compound, method, Si-H separation at the saddle point for the dissociating bond [Å], magnitude of the TS imaginary frequency with the slab atoms held fixed [cm⁻¹], net Bader charge of the adsorbate at the transition state [e], zero-point energy correction to the forward activation energy [eV]
"transfer of one H atom from SiHN(C(CH3)(NCH(CH3)2))(CH(CH3)2)* to the Si-terminated CoSi2(111) surface, leaving SiN(C(CH3)(NCH(CH3)2))(CH(CH3)2)*", rev-vdW-DF2, 1.76, 345, -0.36, -0.06